Simulation summary

- ordered SnSe0.5Te0.5 [No. 12]: DFT-PBEsol a 7.505 Å, b-axis lattice constant 4.329 Å, cell length c 7.469 Å, D_calc 6.450 g/cm3, mean nearest-neighbor separation 3.023 Å, avg. distance from Te to its 6 NNs 3.129 Å
- LuF3 [No. 164], zirconium-for-lutetium substitution (Zr_Lu), +1.2% biaxial strain in the (0001) plane, 1/9 doping: DFT-PBE a 3.919 Å, cell length c 4.248 Å, average of the 8 shortest interatomic distances from the doping site 2.258 Å, volume change per atom 0.068 %